- NbMnCdZnO6 (P1, triclinic): DFT-PBEsol Poisson's ratio (Hill average) 0.305, longitudinal speed of sound in a polycrystal 5.955 km/s, transverse speed of sound in a polycrystal 3.154 km/s, elastic Debye temperature 469.3 K
- SnRuLa3, (010) slab, ~7 Å thick, indexed on the ordered crystal's axes, outermost La replaced by Lu: BEEF-vdW work function 3.19 eV
- Fe3GaSi2 (P6/mmm): DFT-PBEsol density of states within about 0.4 eV of the Fermi level 0.618 states/eV per atom, spin polarisation near the Fermi level -54.04 %, largest spin moment on one atom 1.430 μB
- full-Heusler SnNi2Hf: AM05 calculated band gap 0.00 eV; vs experiment: band gap 0 eV (Heusler, a metal, no gap)
- Au6BaSi8 (R-3, rhombohedral), point defect Ga_{Si} (6-fold site), 1 out of 16: DFT-r2SCAN density of states within about 0.4 eV of the Fermi level 0.354 states/eV per atom
- Li3BrI2 (Imm2, orthorhombic): DFT-r2SCAN calculated band gap 4.88 eV
- Zn4AgLa5 (110) surface (P4/mmm, tetragonal), film thickness 5.3 Å: DFT-r2SCAN (remark: doubtful: the cells may differ in a second way, such as a distortion that only some of them made, so their differences needn't come from the stated change) work function 2.77 eV
- AlAuHf (F-43m, cubic), point defect Al_{Au}^{0}, 48-atom supercell, referenced to the pure elements: PET-OMat-S (machine-learned potential) defect formation energy 2.03 eV
- ZrHfCSi, (110) slab, ~12 Å thick, indexed on the ordered crystal's axes, outermost Si replaced by Ti: DFT-PBEsol mean distance to the nearest neighbour 2.425 Å, height between the outermost atoms 12.03 Å, distance from a replaced site to the nearest atom of the rest of the film 2.708 Å
- ordered AlP0.25As0.5Sb0.25 (100) surface (I-42m, tetragonal), film thickness 14.4 Å: DFT-r2SCAN ionization energy 5.13 eV
- Pt6Mg2B (P4/mmm, tetragonal), point defect Va_{Mg}^{0}, 36-atom supercell, referenced to the pure elements: DFT-PBEsol defect formation energy 3.75 eV
- CaIn3Bi2 (C2/c): DFT-HSE06 density of states within about 0.4 eV of the Fermi level 0.332 states/eV per atom
- PtNbS2Se2 (Pm, monoclinic), 2D slab, layer number N = 1: HSE06+D3(BJ) density of states within about 0.2 eV of the Fermi level 0.416 states/eV per atom
- Ba4Au3 (R-3m), (0001) surface, 9.1 Å film: DFT-PBEsol calculated band gap 0.00 eV
- Hf5C4N (C2/m), (100) surface, 4.7 Å film: DFT-r2SCAN surface energy 4.37 J/m2
- AlPt4La2Ge3 (P-4m2, tetragonal): vdW-DF-cx density of states within about 0.4 eV of the Fermi level 0.557 states/eV per atom
- InNa4Br5 (I4/m, tetragonal): DFT-PBEsol (remark: without LO-TO splitting) top optical phonon 168 cm-1
- GaNa3F6 (R-3, rhombohedral), point defect Zn_{Ga}, 1 out of 4: BEEF-vdW (remark: doubtful: it includes the strain energy of another functional's geometry) substitution energy 4.14 eV
- ZnCa3 (010) surface (Pnma, orthorhombic), film thickness 14.9 Å: MACE-MPA-0 (machine-learned potential) surface energy 0.47 J/m2
- Hf4C3Sb (P63/mmc, hexagonal), point defect H_{i}^{0}, 48-atom supercell, referenced to the pure elements: r²SCAN+D3(BJ)-ATM defect formation energy 0.79 eV
- SnIn2Zr5 (I4/mcm, tetragonal), point defect Ge_{In}, 1 out of 8: SG4 density of states within about 0.4 eV of the Fermi level 1.097 states/eV per atom
- Ta (Im-3m), (001) surface, 4.9 Å film: SCAN+rVV10 (remark: doubtful: it includes the strain energy of another functional's geometry) surface energy 2.78 J/m2; vs experiment: Ta (bcc, Im-3m): mean surface energy 2.9 J/m² (best value, extrapolated to 0 K)
- Na3CrCl6 (P-31c), Se substituting for Cl, 1 in 24: MACE-MPA-0 (machine-learned potential) substitution energy 2.56 eV
- Pu (Fddd), (010) surface, 4.1 Å film: DFT-PBEsol surface energy 2.48 J/m2